{"formula": "Ca2RuH6", "sg": "Fm-3m", "xc": "DFT-r2SCAN", "frequency ω of the strongest infrared-active mode [cm⁻¹]": 1593, "highest infrared intensity among the vibrational modes [km/mol]": 4115, "total infrared intensity [km/mol]": 5319, "highest polar longitudinal optical phonon frequency [cm⁻¹]": 1647}
{"formula": "SrSnS3", "sg": "Pnma", "xc": "DFT-r2SCAN", "frequency ω of the strongest infrared-active mode [cm⁻¹]": 174, "highest infrared intensity among the vibrational modes [km/mol]": 709, "total infrared intensity [km/mol]": 2248, "highest polar longitudinal optical phonon frequency [cm⁻¹]": 343}
{"formula": "GaSe2", "sg": "P1", "xc": "r2SCAN+rVV10 and r2SCAN", "frequency ω of the strongest infrared-active mode [cm⁻¹]": 219, "highest infrared intensity among the vibrational modes [km/mol]": 134, "total infrared intensity [km/mol]": 609, "highest polar longitudinal optical phonon frequency [cm⁻¹]": 305}
{"formula": "beta-Cd(OH)2", "xc": "r2SCAN+rVV10 and r2SCAN", "frequency ω of the strongest infrared-active mode [cm⁻¹]": 424, "highest infrared intensity among the vibrational modes [km/mol]": 833, "total infrared intensity [km/mol]": 1779, "highest polar longitudinal optical phonon frequency [cm⁻¹]": 3776}
{"formula": "Cu2C4N2H3SCl", "sg": "P-1", "xc": "r2SCAN+rVV10 and r2SCAN", "frequency ω of the strongest infrared-active mode [cm⁻¹]": 1387, "highest infrared intensity among the vibrational modes [km/mol]": 676, "total infrared intensity [km/mol]": 1754, "highest polar longitudinal optical phonon frequency [cm⁻¹]": 3187}
{"formula": "AgCoRhF6", "sg": "P312", "xc": "r2SCAN+U and HSE06", "frequency ω of the strongest infrared-active mode [cm⁻¹]": 482, "highest infrared intensity among the vibrational modes [km/mol]": 743, "total infrared intensity [km/mol]": 1805, "highest polar longitudinal optical phonon frequency [cm⁻¹]": 557}
{"formula": "CaLa2ZrO6", "sg": "R-3", "xc": "DFT-r2SCAN", "frequency ω of the strongest infrared-active mode [cm⁻¹]": 324, "highest infrared intensity among the vibrational modes [km/mol]": 4938, "total infrared intensity [km/mol]": 10319, "highest polar longitudinal optical phonon frequency [cm⁻¹]": 639}
{"formula": "VP2O7", "sg": "Fdd2", "xc": "r2SCAN+U and HSE06", "frequency ω of the strongest infrared-active mode [cm⁻¹]": 1265, "highest infrared intensity among the vibrational modes [km/mol]": 1415, "total infrared intensity [km/mol]": 8521, "highest polar longitudinal optical phonon frequency [cm⁻¹]": 1368}
{"formula": "BaVTeO6", "sg": "P-31c", "xc": "r2SCAN and HSE06", "frequency ω of the strongest infrared-active mode [cm⁻¹]": 355, "highest infrared intensity among the vibrational modes [km/mol]": 2051, "total infrared intensity [km/mol]": 6677, "highest polar longitudinal optical phonon frequency [cm⁻¹]": 723}
{"formula": "HgCd4S5", "sg": "R3m", "xc": "r2SCAN+rVV10 and r2SCAN", "frequency ω of the strongest infrared-active mode [cm⁻¹]": 236, "highest infrared intensity among the vibrational modes [km/mol]": 1076, "total infrared intensity [km/mol]": 3042, "highest polar longitudinal optical phonon frequency [cm⁻¹]": 299}
{"formula": "GeVMoO6", "sg": "Pc", "xc": "r2SCAN+U and HSE06", "frequency ω of the strongest infrared-active mode [cm⁻¹]": 416, "highest infrared intensity among the vibrational modes [km/mol]": 2972, "total infrared intensity [km/mol]": 12733, "highest polar longitudinal optical phonon frequency [cm⁻¹]": 791}
{"formula": "Rb2LiFeF6", "sg": "Fm-3m", "xc": "r2SCAN+U and HSE06", "frequency ω of the strongest infrared-active mode [cm⁻¹]": 206, "highest infrared intensity among the vibrational modes [km/mol]": 1218, "total infrared intensity [km/mol]": 2659, "highest polar longitudinal optical phonon frequency [cm⁻¹]": 512}
{"formula": "AlWO4", "sg": "C2/m", "xc": "r2SCAN+U", "frequency ω of the strongest infrared-active mode [cm⁻¹]": 259, "highest infrared intensity among the vibrational modes [km/mol]": 1457, "total infrared intensity [km/mol]": 7198, "highest polar longitudinal optical phonon frequency [cm⁻¹]": 900}
{"formula": "BiScO3", "sg": "R3c", "xc": "DFT-r2SCAN", "frequency ω of the strongest infrared-active mode [cm⁻¹]": 280, "highest infrared intensity among the vibrational modes [km/mol]": 1524, "total infrared intensity [km/mol]": 5915, "highest polar longitudinal optical phonon frequency [cm⁻¹]": 631}
{"formula": "VMo2S4", "sg": "C2/m", "xc": "r2SCAN+U and HSE06", "frequency ω of the strongest infrared-active mode [cm⁻¹]": 324, "highest infrared intensity among the vibrational modes [km/mol]": 291, "total infrared intensity [km/mol]": 1328, "highest polar longitudinal optical phonon frequency [cm⁻¹]": 386}
{"formula": "KNaPrTaO5", "sg": "P4/nmm", "xc": "DFT-r2SCAN", "frequency ω of the strongest infrared-active mode [cm⁻¹]": 344, "highest infrared intensity among the vibrational modes [km/mol]": 2123, "total infrared intensity [km/mol]": 5452, "highest polar longitudinal optical phonon frequency [cm⁻¹]": 853}
{"formula": "beta-CuAlCl4", "xc": "r2SCAN+rVV10 and r2SCAN", "frequency ω of the strongest infrared-active mode [cm⁻¹]": 477, "highest infrared intensity among the vibrational modes [km/mol]": 265, "total infrared intensity [km/mol]": 1072, "highest polar longitudinal optical phonon frequency [cm⁻¹]": 522}
{"formula": "Mg2TaN3", "sg": "C2/c", "xc": "DFT-r2SCAN", "frequency ω of the strongest infrared-active mode [cm⁻¹]": 311, "highest infrared intensity among the vibrational modes [km/mol]": 2706, "total infrared intensity [km/mol]": 7817, "highest polar longitudinal optical phonon frequency [cm⁻¹]": 854}
{"formula": "Cs2K2TeO5", "sg": "P4_2/mnm", "xc": "DFT-r2SCAN", "frequency ω of the strongest infrared-active mode [cm⁻¹]": 661, "highest infrared intensity among the vibrational modes [km/mol]": 894, "total infrared intensity [km/mol]": 3739, "highest polar longitudinal optical phonon frequency [cm⁻¹]": 712}
{"formula": "HgBeTe2", "sg": "Pmc2_1", "xc": "r2SCAN+rVV10 and r2SCAN", "frequency ω of the strongest infrared-active mode [cm⁻¹]": 377, "highest infrared intensity among the vibrational modes [km/mol]": 309, "total infrared intensity [km/mol]": 1071, "highest polar longitudinal optical phonon frequency [cm⁻¹]": 479}
{"formula": "BaMo(PO4)2", "sg": "P-1", "xc": "r2SCAN+U and HSE06", "frequency ω of the strongest infrared-active mode [cm⁻¹]": 919, "highest infrared intensity among the vibrational modes [km/mol]": 3138, "total infrared intensity [km/mol]": 11909, "highest polar longitudinal optical phonon frequency [cm⁻¹]": 1181}
{"formula": "In2Te5", "sg": "C2/m", "xc": "r2SCAN+rVV10 and r2SCAN", "frequency ω of the strongest infrared-active mode [cm⁻¹]": 42, "highest infrared intensity among the vibrational modes [km/mol]": 763, "total infrared intensity [km/mol]": 1575, "highest polar longitudinal optical phonon frequency [cm⁻¹]": 200}
{"formula": "B6O", "sg": "Cmcm", "xc": "DFT-r2SCAN", "frequency ω of the strongest infrared-active mode [cm⁻¹]": 1043, "highest infrared intensity among the vibrational modes [km/mol]": 758, "total infrared intensity [km/mol]": 1966, "highest polar longitudinal optical phonon frequency [cm⁻¹]": 1152}
{"formula": "KDyS2", "sg": "R-3m", "xc": "r2SCAN+rVV10 and r2SCAN", "frequency ω of the strongest infrared-active mode [cm⁻¹]": 185, "highest infrared intensity among the vibrational modes [km/mol]": 1098, "total infrared intensity [km/mol]": 1398, "highest polar longitudinal optical phonon frequency [cm⁻¹]": 304}
{"formula": "EuI2", "sg": "Pnma", "xc": "r2SCAN+rVV10 and PBEsol+U", "frequency ω of the strongest infrared-active mode [cm⁻¹]": 96, "highest infrared intensity among the vibrational modes [km/mol]": 55.5, "total infrared intensity [km/mol]": 181, "highest polar longitudinal optical phonon frequency [cm⁻¹]": 128}
{"formula": "CsCa(CO3)F", "sg": "P-62m", "xc": "DFT-r2SCAN", "frequency ω of the strongest infrared-active mode [cm⁻¹]": 1434, "highest infrared intensity among the vibrational modes [km/mol]": 2507, "total infrared intensity [km/mol]": 3988, "highest polar longitudinal optical phonon frequency [cm⁻¹]": 1531}
{"formula": "EuSnF7", "sg": "P21", "xc": "r2SCAN and HSE06", "frequency ω of the strongest infrared-active mode [cm⁻¹]": 555, "highest infrared intensity among the vibrational modes [km/mol]": 408, "total infrared intensity [km/mol]": 2618, "highest polar longitudinal optical phonon frequency [cm⁻¹]": 642}
{"formula": "CsPO2F2", "sg": "Pnma", "xc": "DFT-r2SCAN", "frequency ω of the strongest infrared-active mode [cm⁻¹]": 1310, "highest infrared intensity among the vibrational modes [km/mol]": 647, "total infrared intensity [km/mol]": 1852, "highest polar longitudinal optical phonon frequency [cm⁻¹]": 1360}
{"formula": "elpasolite Cs2NaSmCl6", "xc": "r2SCAN+rVV10 and r2SCAN", "frequency ω of the strongest infrared-active mode [cm⁻¹]": 262, "highest infrared intensity among the vibrational modes [km/mol]": 856, "total infrared intensity [km/mol]": 1361, "highest polar longitudinal optical phonon frequency [cm⁻¹]": 298}
{"formula": "perovskite GdVO3", "xc": "PBEsol+U", "frequency ω of the strongest infrared-active mode [cm⁻¹]": 429, "highest infrared intensity among the vibrational modes [km/mol]": 944, "total infrared intensity [km/mol]": 4673, "highest polar longitudinal optical phonon frequency [cm⁻¹]": 652}
{"formula": "Bi2(SO4)3", "sg": "C2/c", "xc": "DFT-r2SCAN", "frequency ω of the strongest infrared-active mode [cm⁻¹]": 1002, "highest infrared intensity among the vibrational modes [km/mol]": 2781, "total infrared intensity [km/mol]": 15842, "highest polar longitudinal optical phonon frequency [cm⁻¹]": 1255}
{"formula": "Ba2MgAs2", "sg": "Cmc2_1", "xc": "r2SCAN+rVV10 and r2SCAN", "frequency ω of the strongest infrared-active mode [cm⁻¹]": 254, "highest infrared intensity among the vibrational modes [km/mol]": 262, "total infrared intensity [km/mol]": 1442, "highest polar longitudinal optical phonon frequency [cm⁻¹]": 277}